Calculated properties

gaseous SeBr3, name: selenium tribromide by ωB97X-D3(BJ) → E_ZPE 0.062 eV